Calculated properties

PET-OMat-S (machine-learned potential) run on CaAl2As2 (R-3m, no. 166), [1-100]–[11-20] shear strain: +5.4% finished: E(ε) − E(0) = 10.13 meV/atom, shear stress = 2.524 GPa